DFT results

layered Ruddlesden-Popper perovskite Ca4Hf3O10, P21/c structure at its equilibrium lattice parameters by r²SCAN+rVV10 (remark: not checked against measurements; the Ruddlesden-Popper cell can't hold tilts that may lower it) → CN_eff(Hf) 6, maximum Hf displacement from the ideal position 0.14 Å, maximum O displacement from the ideal position 0.65 Å
orthorhombic HfO2 (space group Pbca, antipolar), on a (011) polar-phase template at +1% epitaxial strain, each phase in its own minimum-energy orientation by r²SCAN+rVV10 → CN_eff(Hf) 6.9, average length of bonds to Hf 2.143 Å, CN_eff(O) 3.5, average length of bonds to O 2.141 Å
tetragonal (P42/nmc) Hf0.5Zr0.5O2, clamped to the polar phase's (011) plane at +1% biaxial strain, in its own lowest orientation, one quasi-random Hf16Zr16O64 cell by r²SCAN+rVV10 → CN_eff(Hf) 6.1, average length of bonds to Hf 2.125 Å, CN_eff(Zr) 6.2, average length of bonds to Zr 2.143 Å, CN_eff(O) 3.1, average length of bonds to O 2.133 Å
tetragonal (P42/nmc) Hf0.5Zr0.5O2 with uncompensated vacancies on 3.12% of the O sites, clamped to the polar phase's (001) plane at 0% biaxial strain, in its own lowest orientation, one quasi-random Hf16Zr16O62 cell by r²SCAN+rVV10 → CN_eff(Hf) 6.3, average length of bonds to Hf 2.129 Å, CN_eff(Zr) 6.2, average length of bonds to Zr 2.153 Å, CN_eff(O) 3.2, average length of bonds to O 2.140 Å